Computed values

gas-phase reaction Mg(thd)2 → Mg(thd) + thd, thd: 2,2,6,6-tetramethyl-3,5-heptanedionato
functional: PBE0-D3(BJ)
initial-state Mg-O bond length for the ligand that is lost: 1.936 angstrom
total bond order to the leaving ligand (Wiberg-Mayer analysis): 0.32
q_Bader(LG), reactant (LG = leaving group): -0.89 e
De (frozen fragment geometries): 574 kJ/mol

gas-phase reaction MgCp(OSiMe3) → MgCp + OSiMe3
functional: PBE0-D3(BJ)
initial-state Mg-O bond length for the ligand that is lost: 1.790 angstrom
total bond order to the leaving ligand (Wiberg-Mayer analysis): 0.31
relaxed force constant of the dissociating bond: 323 N/m
q_Bader(LG), reactant (LG = leaving group): -0.89 e
De (frozen fragment geometries): 479 kJ/mol